r2SCAN+rVV10 gives the reaction Ta-O + NH3 → Ta-NH2 + H-O of one molecule with one Ta-O bond in Ta₂O₅ in non-crystalline form (one typical site with d(Ta–O) = 2.07 Å, CN(attacked Ta) = 6 O, CN(leaving O) = 3 Ta, ∠Ta–O–Ta = 106° and 106° to this bond, evaluated in the reactant complex) (remark: a learned potential made the glass; other bonds change too) a d(Ta–O) between the attacked and leaving atoms of 2.05 Å, a distance between the attacked Ta and the N of the molecule of 3.37 Å, a r(N_mol···H_transferred) of 1.06 Å and an internuclear distance r from the migrating H to the leaving-group O of 2.12 Å.